Simulation summary

[HSE03] InSb2Se, sheet, two layers, turned 180°, Sb over Se (remark: doubtful): work function = 5.32 eV
[rMS-RPBEl] Ni3GaTe2, sheet, two layers, parallel, Te over Te: work function = 4.16 eV